First-principles data

H-passivated Si0.25Ge0.75(001)-2×1, except at the reaction site, pseudomorphic to Si with −3.0% in-plane strain, reaction Ge2H6(g) → GeH3* + GeH3* (dissociative adsorption) at the two atoms of one dimer (bare Si and bare Si), cell cross-section 2.36 nm² parallel to the surface; r2SCAN+rVV10 (remark: one random arrangement of the alloy); TS bond distance Ge-Si, shorter of the two bonds formed in the reaction 2.76 angstrom; TS bond distance Ge-Si, longer of the two bonds formed in the reaction 3.32 angstrom; d(Ge–Ge) at the TS (bond cleaved) 2.62 angstrom; lower bound on the magnitude of the imaginary frequency at the transition state 108 cm-1